Simulation summary

According to MACE-MPA-0+D3(BJ) (machine-learned potential), AsClMg2 (space group P3m1) (-1.2% biaxial strain in the (0001) plane) (remark: without LO-TO splitting) has a highest zone-center phonon of 324 cm⁻¹. At the LDA (VWN) level, CdSnO2 (space group P4mm) shows a computed band gap of 0.59 eV. At the DFT-PBE level, a nanosheet of Bi2S3 (on the lattice of Bi2Se3) shows a mean distance to the nearest neighbour of 2.824 Å, a height between the outermost atoms of 6.395 Å and a mean distance from the S site to its first shell of neighbours of 2.901 Å. At the PET-OMat-S (machine-learned potential) level, Al2As3In2P (space group R3m) shows a formation energy of -0.34 eV per atom. At the DFT-PBE level, Li2S4ScY (space group C2/m) (on the lattice of Li2ScBiS4) shows a computed band gap of 1.78 eV. According to DFT-r2SCAN, AlO3Y (space group R32) has a formation energy of -3.38 eV per atom. Experiment gives AlO3Y (perovskite, Pnma) a formation enthalpy of -1813.4 kJ/mol (298 K). According to MACE-MPA-0 (machine-learned potential), Li2NbO6Ta (space group R-3) (-4.5% biaxial strain in the (0001) plane) has an energy relative to the unstrained cell of 37.99 meV/atom and a mean in-plane stress, positive in tension of -13.03 GPa. At the spline MEAM (force field) level, open-framework Si (Si24) (-0.75% biaxial strain in the (001) plane) shows a lowest optical phonon at the zone centre (negative if imaginary) of 62.58 cm⁻¹. At the DFT-PBEsol level, HfO8Ti2W (space group C222) shows a longest distance from Ti to its first shell of neighbours of 2.037 Å. At the DFT-PBE level, orthorhombic BaH2 shows a formation energy of -0.51 eV per atom. Measurements on it find a formation enthalpy of -172 kJ/mol (α, PbCl2 type, 298 K). According to DFT-PBE, Al2O6TiY (space group Imm2) has a lowest optical phonon at the zone centre (negative if imaginary) of 29.85 cm⁻¹. At the DFT-PBE level, beta-N4Si3 shows a static dielectric constant of 8.1. In the lab, it shows a static permittivity of 7.9 (β, ceramic, 298 K).